Calculated properties

ordered Mg0.2Zn0.8Zr (P4/mmm) by PET-OMat-S (machine-learned potential) -> elastic stiffness constant C44 63.72 GPa, Poisson's ratio (Hill) 0.350, longitudinal wave velocity of the polycrystalline aggregate 4.502 km s⁻¹, S-wave velocity of the polycrystalline material 2.164 km s⁻¹, ΘD (elastic) 270.1 K
AsP3 (R3) by PET-OMat-S (machine-learned potential) -> elastic stiffness constant C44 40.74 GPa, Poisson's ratio (Hill) 0.225, longitudinal wave velocity of the polycrystalline aggregate 4.598 km s⁻¹, S-wave velocity of the polycrystalline material 2.740 km s⁻¹, ΘD (elastic) 329.5 K
molybdenum manganese aluminum carbide (Mo3MnAl2C2) (P3m1) by PET-OMat-S (machine-learned potential) -> elastic stiffness constant C44 111.8 GPa, Poisson's ratio (Hill) 0.271, longitudinal wave velocity of the polycrystalline aggregate 6.617 km s⁻¹, S-wave velocity of the polycrystalline material 3.708 km s⁻¹, ΘD (elastic) 525.2 K
intermetallic Ta3Ni2 (I4/mmm) by EAM (force field) -> elastic stiffness constant C44 58.85 GPa, Poisson's ratio (Hill) 0.392
intermetallic Ti4PdZn (P4/mmm) by PET-OMat-S (machine-learned potential) -> elastic stiffness constant C44 88.84 GPa, Poisson's ratio (Hill) 0.350, longitudinal wave velocity of the polycrystalline aggregate 5.223 km s⁻¹, S-wave velocity of the polycrystalline material 2.509 km s⁻¹, ΘD (elastic) 331.4 K
cobalt palladium platinum selenide (CoPdPt2Se6) (R-3) by PET-OMat-S (machine-learned potential) -> elastic stiffness constant C44 8.79 GPa, maximum phonon frequency at Γ (simulation cell) 233.5 cm-1, CoPd3Se6–CoPt3Se6 mixing energy (R-3 endmembers as reference) -48.54 meV/atom, Poisson's ratio (Hill) 0.339, longitudinal wave velocity of the polycrystalline aggregate 3.078 km s⁻¹, S-wave velocity of the polycrystalline material 1.518 km s⁻¹
CrPt3 (P63/mmc) by MACE-MPA-0 (machine-learned potential) -> elastic stiffness constant C44 73.10 GPa, Poisson's ratio (Hill) 0.321, longitudinal wave velocity of the polycrystalline aggregate 4.504 km s⁻¹, S-wave velocity of the polycrystalline material 2.313 km s⁻¹, ΘD (elastic) 312.6 K
NbV2Mo (P4/mmm) by PET-OMAD-S (machine-learned potential) -> elastic stiffness constant C44 22.36 GPa, Poisson's ratio (Hill) 0.412, longitudinal wave velocity of the polycrystalline aggregate 5.208 km s⁻¹, S-wave velocity of the polycrystalline material 2.010 km s⁻¹, ΘD (elastic) 277.6 K
magnesium mercury zinc telluride (MgHgZn4Te6) (P3m1) by PET-OMAD-S (machine-learned potential) -> elastic stiffness constant C44 14.92 GPa, Poisson's ratio (Hill) 0.324
intermetallic Zr2Co2Sn (P4/mbm) by PET-OMat-S (machine-learned potential) -> elastic stiffness constant C44 64.16 GPa, Poisson's ratio (Hill) 0.316, longitudinal wave velocity of the polycrystalline aggregate 5.022 km s⁻¹, S-wave velocity of the polycrystalline material 2.607 km s⁻¹, ΘD (elastic) 337.3 K
NiAs-type nickel polonide by PET-MAD-S 1.6 (machine-learned potential) -> elastic stiffness constant C44 35.90 GPa, Poisson's ratio (Hill) 0.343, longitudinal wave velocity of the polycrystalline aggregate 3.498 km s⁻¹, S-wave velocity of the polycrystalline material 1.712 km s⁻¹, ΘD (elastic) 210.2 K
CaRuNiGa2 (I-4m2) by MACE-MPA-0 (machine-learned potential) -> elastic stiffness constant C44 30.26 GPa, Poisson's ratio (Hill) 0.328, longitudinal wave velocity of the polycrystalline aggregate 4.161 km s⁻¹, S-wave velocity of the polycrystalline material 2.106 km s⁻¹, ΘD (elastic) 267.2 K
intermetallic Y3Zn2Ga (P-3m1) by PET-MAD-S 1.6 (machine-learned potential) -> elastic stiffness constant C44 29.96 GPa, Poisson's ratio (Hill) 0.270, longitudinal wave velocity of the polycrystalline aggregate 4.363 km s⁻¹, S-wave velocity of the polycrystalline material 2.449 km s⁻¹, ΘD (elastic) 286.6 K
rubidium potassium cadmium oxide (RbKCdO2) (I4mm) by SevenNet-l3i5 (machine-learned potential) -> elastic stiffness constant C44 10.30 GPa, Poisson's ratio (Hill) 0.279, longitudinal wave velocity of the polycrystalline aggregate 3.316 km s⁻¹, S-wave velocity of the polycrystalline material 1.836 km s⁻¹, ΘD (elastic) 210.0 K
intermetallic Sc2Ir3Ga (P-3m1) by PET-MAD-S 1.6 (machine-learned potential) -> elastic stiffness constant C44 75.47 GPa, Poisson's ratio (Hill) 0.305, longitudinal wave velocity of the polycrystalline aggregate 4.788 km s⁻¹, S-wave velocity of the polycrystalline material 2.534 km s⁻¹, ΘD (elastic) 337.6 K
hafnium zirconium titanium nitride (HfZr3TiN5) (I4mm) by PET-OMat-S (machine-learned potential) -> elastic stiffness constant C44 105.9 GPa, Poisson's ratio (Hill) 0.267
Al3B3As4Sb2 (P3m1) by SevenNet-l3i5 (machine-learned potential) -> elastic stiffness constant C44 28.01 GPa, Poisson's ratio (Hill) 0.296, Vickers hardness predicted by an empirical model 4.899 GPa
intermetallic La6RhCo2 (P-31m) by PET-OMat-S (machine-learned potential) -> elastic stiffness constant C44 5.92 GPa, Poisson's ratio (Hill) 0.313, longitudinal wave velocity of the polycrystalline aggregate 2.397 km s⁻¹, S-wave velocity of the polycrystalline material 1.252 km s⁻¹, ΘD (elastic) 131.2 K
hafnium cobalt silicide (HfCoSi) (I4/mmm) by MACE-MPA-0 (machine-learned potential) -> elastic stiffness constant C44 82.99 GPa, Poisson's ratio (Hill) 0.269, longitudinal wave velocity of the polycrystalline aggregate 5.206 km s⁻¹, S-wave velocity of the polycrystalline material 2.927 km s⁻¹, ΘD (elastic) 395.0 K
Y3ScAl4 (P4/mmm) by PET-OMat-S (machine-learned potential) -> elastic stiffness constant C44 70.55 GPa, Poisson's ratio (Hill) 0.275
yttrium iridium antimonide (Y5Ir2Sb) (I4/mcm) by PET-OMat-S (machine-learned potential) -> elastic stiffness constant C44 32.21 GPa, Poisson's ratio (Hill) 0.338
CaYPS (R3m) by r2SCAN -> elastic stiffness constant C44 54.30 GPa, Poisson's ratio (Hill) 0.212, longitudinal wave velocity of the polycrystalline aggregate 6.342 km s⁻¹, S-wave velocity of the polycrystalline material 3.832 km s⁻¹, ΘD (elastic) 441.3 K
intermetallic Ru4RhAl5 (P4/m) by SevenNet-l3i5 (machine-learned potential) -> elastic stiffness constant C44 59.96 GPa, Poisson's ratio (Hill) 0.347, longitudinal wave velocity of the polycrystalline aggregate 6.193 km s⁻¹, S-wave velocity of the polycrystalline material 2.996 km s⁻¹, ΘD (elastic) 421.0 K
HgGaTeI (P3m1) by PET-OMat-S+D3(BJ) (machine-learned potential) -> elastic stiffness constant C44 9.36 GPa, Poisson's ratio (Hill) 0.263
lanthanum lutetium oxide (R-3) by r2SCAN -> elastic stiffness constant C44 50.02 GPa, Poisson's ratio (Hill) 0.330, longitudinal wave velocity of the polycrystalline aggregate 5.063 km s⁻¹, S-wave velocity of the polycrystalline material 2.549 km s⁻¹, ΘD (elastic) 340.9 K
FeCoPtNi (I-4m2) by PET-OMat-S (machine-learned potential) -> elastic stiffness constant C44 121.2 GPa, Poisson's ratio (Hill) 0.249, longitudinal wave velocity of the polycrystalline aggregate 4.455 km s⁻¹, S-wave velocity of the polycrystalline material 2.575 km s⁻¹, ΘD (elastic) 367.8 K
zinc indium telluride (Zn5In2Te8) (I-4m2) by PET-OMAD-S+D3(BJ) (machine-learned potential) -> elastic stiffness constant C44 27.88 GPa, maximum phonon frequency at Γ (simulation cell) 218.8 cm-1, Poisson's ratio (Hill) 0.293, longitudinal wave velocity of the polycrystalline aggregate 3.387 km s⁻¹, S-wave velocity of the polycrystalline material 1.831 km s⁻¹, ΘD (elastic) 198.3 K
Sc2SiO5 (I41/amd) by rigid-ion Morse (force field) -> elastic stiffness constant C44 110.5 GPa, Poisson's ratio (Hill) 0.269, longitudinal wave velocity of the polycrystalline aggregate 9.881 km s⁻¹, S-wave velocity of the polycrystalline material 5.552 km s⁻¹, ΘD (elastic) 795.7 K
ordered Cd0.625Hg0.375Te (P-4) by PET-OMat-S (machine-learned potential) -> elastic stiffness constant C44 18.99 GPa, Poisson's ratio (Hill) 0.325
potassium silver arsenide (K3Ag3As2) (R-3m) by HSE06 -> elastic stiffness constant C44 11.64 GPa, Poisson's ratio (Hill) 0.307, longitudinal wave velocity of the polycrystalline aggregate 2.949 km s⁻¹, S-wave velocity of the polycrystalline material 1.556 km s⁻¹, ΘD (elastic) 169.5 K
Zr4CSb2As (P-3m1) by PET-OMAD-S (machine-learned potential) -> elastic stiffness constant C44 111.1 GPa, Poisson's ratio (Hill) 0.280, longitudinal wave velocity of the polycrystalline aggregate 5.348 km s⁻¹, S-wave velocity of the polycrystalline material 2.954 km s⁻¹, ΘD (elastic) 364.4 K
BaMg2P2O8 (P-3) by SevenNet-0 (machine-learned potential) -> elastic stiffness constant C44 21.57 GPa, Poisson's ratio (Hill) 0.335, longitudinal wave velocity of the polycrystalline aggregate 5.652 km s⁻¹, S-wave velocity of the polycrystalline material 2.816 km s⁻¹, ΘD (elastic) 375.1 K